We ran r2SCAN+rVV10 on P63/mmc Pr(0001) on Fm-3m HfN(100) and found that its work of separation is 2.01 J/m², its shortest distance across is 2.74 Å and its contact potential is 1.15 eV. We ran r2SCAN+rVV10 on RbMnF3(111) [Pm-3m] deposited on Cu2CdSiS4(110) [Pmn2_1] and found that its work of separation is 0.43 J/m², its shortest distance across is 2.25 Å and its interface dipole is 0.15 eV. When R3m InSe(0001) on F-43m BAs(111)B is calculated with r2SCAN+rVV10, the work of separation is 0.23 J/m² and the shortest distance across is 3.63 Å. When Fm-3m Cu(110) on Cmcm Al2TiO5(010) is calculated with r2SCAN+rVV10 (remark: this method failed a lab check: work of separation), the work of separation is 1.08 J/m².